When LiGaTi2O6 (Cm, no. 8) (temperature: 500, phases: crystal) is calculated with r²SCAN, the volume of the crystal at 500 K from ab initio molecular dynamics is 10.91 Å^3/atom.